Simulation summary

KScTe2 [P6_3/mmc, #194] was studied in BEEF-vdW, where its second-order elastic constant C13 equals 17.27 GPa, its second-order elastic constant C33 equals 52.72 GPa, its second-order elastic constant C44 equals 16.95 GPa, its Voigt-Reuss-Hill Poisson ratio ν_VRH equals 0.254, its longitudinal wave speed cL in a polycrystal equals 3.562 km/s and its polycrystalline shear wave velocity equals 2.046 km/s. Within PBEsol, BaCu2Te2 [I4/mmm, #139] (remark: doubtful: two programs disagree under PBEsol) is found to have a lowest zone-center optical phonon frequency (negative if imaginary) of 25.36 cm⁻¹. Mg2Cd2HgTe5 [Imm2, #44] (-0.8% equibiaxial strain in (100)) was studied in HSE06, where its calculated direct gap Eg,dir equals 1.795 eV. VTaNb [P3m1, #156] was studied in HSE06, where its near-Fermi-level density of states (DOS, window half-width ≈ 0.2 eV) equals 1.153 states/eV per atom and its mean Fermi velocity ⟨vF⟩ equals 3.340 10⁵ m/s. Al8P4As3Sb [P3m1, #156] (under uniaxial strain of -2.25% in the [11-20] direction) was studied in r2SCAN, where its cell length a equals 3.975 Å, its cell length c equals 26.29 Å, its mass density equals 3.217 g/cm³, its mean nearest-neighbour distance equals 2.405 Å, its shortest center-to-vertex distance in the Sb coordination polyhedron equals 2.546 Å and its longest Sb–neighbour distance in the first coordination sphere equals 2.650 Å. Within HSE06, La2Mn2O3Te2 [Immm, #71] is found to have a calculated VBM–CBM gap of 2.28 eV. Within PBEsol+D3, LiNaSO4 [I-4, #82] (remark: without LO-TO splitting) is found to have a maximum zone-center phonon frequency (no LO-TO splitting) of 1077 cm⁻¹. Within r2SCAN, ordered Cd0.75Hg0.25Se [P3m1, #156] (constrained to the Cd3HgS4 lattice) is found to have a mean nearest-neighbour distance of 2.549 Å and an avg. NN distance at the Se site (4 neighbors) of 2.551 Å.